Computed values

Q: What does HSE06 on r²SCAN geometries give for a Ga atom (bonded to 4 O; 3.62 Å from the defect) at an O vacancy holding one H (charge -1; as H on metal; the missing O was bonded to 4 Ga; nearest metals Ga at 1.4 Å, Ga at 1.8 Å, Ga at 2.3 Å, Ga at 2.5 Å and Ga at 3.3 Å) in amorphous In-Ga-O with In:Ga = 1:5 (remark: such values missed their lab check; a learned potential made the glass; it may ionize in a larger cell; metals trap two of the electrons, and in HSE06 such forms are almost never as stable as charge +1)?
A: The quadrupole coupling C_Q of ⁷¹Ga is -22.3 MHz.

Q: What does LAK on r²SCAN geometries give for a Ga atom (bonded to 5 O; 3.73 Å from the defect) at an O vacancy holding one H (charge +1; as H on metal; the missing O was bonded to 3 Ga; nearest metals Ga at 1.7 Å, Ga at 1.9 Å, Ga at 2.3 Å, Ga at 3.0 Å and Ga at 3.7 Å) in amorphous Ga₂O₃ (a-Ga₂O₃) (remark: such values missed their lab check; a learned potential made the glass)?
A: The quadrupole coupling C_Q of ⁷¹Ga is 18.0 MHz.